First-principles data

1. intermetallic Ag<sub>2</sub>CuAl (space group No. 12): BLYP density of states within about 0.4 eV of the Fermi energy 0.302 states/eV per atom
2. CoTeBr (space group C2/m), sheet, 5 layers: N12-SX computed minimum direct band gap 1.763 eV
3. CsCl-type RuTi, Au<sub>Ru</sub> center, 1 in 16: r2SCAN+SOC density of states within about 0.4 eV of the Fermi energy 0.401 states/eV per atom
4. terbium copper antimonide (TbCuSb<sub>2</sub>) (space group No. 129), (101) facet, 7.8 Å film: MACE-MPA-0 (machine-learned potential) surface energy 0.61 J/m2
5. tin silicide (Sn<sub>2</sub>Si<sub>5</sub>) (space group No. 12), (100) facet, 16.4 Å film, hydrogen-capped: r2SCAN meta-GGA conduction band minimum below the vacuum level 4.00 eV
6. lanthanum yttrium sulfide (La<sub>6</sub>YS<sub>8</sub>) (space group No. 139): r2SCAN meta-GGA density of states within about 0.4 eV of the Fermi energy 0.449 states/eV per atom
7. intermetallic Co<sub>3</sub>PtNi<sub>2</sub> (space group No. 141): EAM (force field) isotropic shear modulus μ (Hill approximation) 62.87 GPa, VRH Young's modulus 169.8 GPa, second-order elastic constant C<sub>11</sub> 237.1 GPa, second-order elastic constant C<sub>12</sub> 167.1 GPa, second-order elastic constant C<sub>13</sub> 168.4 GPa, second-order elastic constant C<sub>33</sub> 223.2 GPa
8. Cd<sub>6</sub>SSe<sub>2</sub>Te<sub>3</sub> (space group No. 8), Mg<sub>Cd</sub> center (site 5 of 6), 1 in 18: r2SCAN meta-GGA computed largest energy gap near the Fermi level 0.901 eV, computed energy gap between occupied and unoccupied states 0.901 eV
9. platinum gallium germanide (PtGaGe) (space group No. 216), Cu<sub>Pt</sub> center, 1 in 8: HSE06 hybrid DFT density of states within about 0.4 eV of the Fermi energy 0.246 states/eV per atom
10. palladium gold telluride (Pd<sub>8</sub>Au<sub>2</sub>Te) (space group No. 12), (110) facet, 3.9 Å film: optB88-vdW workfunction 5.22 eV
11. MoIr2 (space group Pnma), Ag substituting for Ir (site 2 of 2), 1 in 16: r2SCAN meta-GGA cell length a 4.782 Å, b 4.401 Å, c lattice constant 8.335 Å, doped-site bond distance d<sub>avg</sub>, averaged over the 12 nearest neighbours 2.772 Å, per-atom volume change ΔV/V<sub>0</sub> 0.618 %
12. A15 Mo3Si (space group Pm-3n), Sr substituting for Mo, 1 in 24: r2SCAN meta-GGA ΔE<sub>sub</sub> 5.17 eV
13. MgSr<sub>2</sub>TeO<sub>6</sub> (space group No. 12), Se<sub>O</sub> center (5-fold site), 1 in 24: MS1 computed largest energy gap near the Fermi level 2.771 eV, computed energy gap between occupied and unoccupied states 2.771 eV
14. Sn4P7N (space group R3): MACE-MPA-0 (machine-learned potential) cell volume per atom 20.4 Å³/atom
15. intermetallic TiAgAl<sub>2</sub> (space group No. 99), neutral Va<sub>Al</sub> center (next to 8 Al and 4 Ti), 32-atom cell: DFT (PBEsol) density of states within about 0.4 eV of the Fermi energy 0.624 states/eV per atom
16. aluminum molybdenum oxide (Al<sub>2</sub>MoO<sub>6</sub>) (space group No. 136): r2SCAN meta-GGA electron band mass 1.04 m_e
17. intermetallic PtIn<sub>6</sub> (space group No. 123), Fe<sub>Pt</sub> center, 1 in 4: r2SCAN meta-GGA density of states within about 0.4 eV of the Fermi energy 0.461 states/eV per atom, spin polarisation of the electronic states near the Fermi level -3.51 %, net spin magnetisation per cell 2.572 μ_B, maximum site-projected spin moment 2.743 μ_B
18. Ge<sub>3</sub>Si (space group No. 148), neutral Va<sub>Ge</sub> center, 64-atom cell, Si-rich: MACE-MPA-0 (machine-learned potential) E<sub>form</sub> 1.54 eV
19. Ti<sub>3</sub>HfC<sub>2</sub>N<sub>2</sub> (11-20) (space group No. 160), 6.1 Å film: HSE12 density of states within about 0.2 eV of the Fermi energy 0.328 states/eV per atom
20. Tl<sub>2</sub>MgSiSe<sub>4</sub> (space group No. 121): r2SCAN meta-GGA electron band mass 0.31 m_e
21. barium molybdenum selenide (BaMo<sub>3</sub>Se<sub>3</sub>) (space group No. 176): r2SCAN meta-GGA enthalpy of formation -0.98 eV/atom
22. NiAgCu2In2 (space group P3m1), (11-20) surface, 8.8 Å film: optPBE-vdW workfunction 4.54 eV
23. Pd5Au2Sb (space group I4/mmm), (100) surface, 10.2 Å film: HSE06 hybrid DFT workfunction 4.82 eV
24. tin zinc sulfide (SnZnS<sub>2</sub>), In<sub>Zn</sub> center in a sheet, 1 in 8: MACE-MPA-0+D3(BJ) (machine-learned potential) ΔE<sub>sub</sub> 0.20 eV
25. molybdenum tantalum sulfide (MoTaS<sub>4</sub>) (space group No. 187), As<sub>S</sub> center (next to 3 Mo), 1 in 16: vdW-DF-cx density of states within about 0.4 eV of the Fermi energy 0.505 states/eV per atom
26. Ba<sub>4</sub>H<sub>4</sub>Se<sub>4</sub>I<sub>3</sub>Br (space group No. 8): PBEsol+D3(BJ) (remark: doubtful: it includes the strain energy of another functional's geometry) enthalpy of formation -1.45 eV/atom
27. Zn7S6Te (space group R3m), neutral Zn vacancy (site 6 of 7), 42-atom cell, from the pure elements: r2SCAN meta-GGA E<sub>form</sub> 2.80 eV
28. hexagonal terbium(III) oxide (0001), 11.5 Å film: r2SCAN meta-GGA (remark: doubtful: the cell isn't fully relaxed) workfunction 4.60 eV; vs observed: Tb2O3 (Ia-3): work function 2.1 eV (apparent, from Richardson plot, thermionic emission)
29. intermetallic Mo<sub>5</sub>CuAl<sub>2</sub> (space group No. 115): HISS density of states within about 0.4 eV of the Fermi energy 0.395 states/eV per atom
30. Al<sub>3</sub>In<sub>5</sub>PSb<sub>7</sub> (space group No. 6), neutral Va<sub>Sb</sub> center (site 2 of 7), 32-atom cell, from the pure elements: PET-OMAD-S+D3(BJ) (machine-learned potential) E<sub>form</sub> 2.37 eV
31. Fe3Pt2, (001) film, about 9 Å thick ({100} on the underlying cubic axes): DFT (PBEsol) workfunction 4.65 eV
32. BeCd4Te5 (space group Imm2), (100) surface, 4.4 Å film: r2SCAN meta-GGA conduction band minimum below the vacuum level 3.13 eV